First-principles data

compound & case & theory & remark & result \\
\hline
pristine nickel (111) substrate & adsorbed product of the step ZnEt2 → ZnEt* + Et*, adsorption density 1.20 nm⁻² & r²SCAN on r²SCAN+rVV10 geometries & the product may have lower forms & work function with the adsorbate 4.39 eV \\
N on O's site near the interface of amorphous HfO2 on amorphous In3GaZn2O8 & 6.4 Å into the amorphous In3GaZn2O8 from interface 1, at a site bonded to 1 Ga + 2 In + 1 Zn & DFT-HSE06 & one site in one model; a metastable level; the glass itself may hold the carrier; includes a wider rearrangement of the stack; not converged with the cell's size; its depth differs with its charge; this method missed its lab check; includes rebonding & mass-weighted displacement ΔQ between the charge states (+4/+3) 18.2 amu^½ Å \\
amorphous phase of In-Ga-Zn-O with 2:1:2 cation stoichiometry & In atom (with a share of the trapped electrons; neighbours O at 2.06, 2.21 and 2.33 Å; nearest metal Ga at 2.70 Å; 2.45 Å from the defect) at interstitial H (charge -1; as a hydroxyl; nearest metals Zn at 2.3 Å, Zn at 2.4 Å, In at 2.4 Å, Zn at 2.5 Å and Ga at 3.3 Å) & DFT-r2SCAN & a learned potential made the glass; it may ionize in a larger cell; metals trap two of the electrons, and in HSE06 such forms are almost never as stable as charge +1 & gain of s electrons in the atom's sphere (relative to the same atom without the defect) 0.29 \\
reaction TaH(NH2)Cp2* + H* → Ta(NH2)Cp2* + H2* on N-terminated ε-TaN(10-11) & - & harmonic transition-state theory on optB88-vdW//rev-vdW-DF2 & the same calculation in rev-vdW-DF2 missed its lab check on barriers; an adsorbate's ring lies on the surface, and has nearly left its metal; the path's real top is probably higher; only an estimate, as no saddle converged; a reactant or product has no intact minimum & log10 of the forward rate constant in s⁻¹ (200 °C, per site at unit coverages) -2.4; log10 of the forward rate constant in s⁻¹ (300 °C, per site at unit coverages) 0.5; log10 of the forward rate constant in s⁻¹ (400 °C, per site at unit coverages) 2.5 \\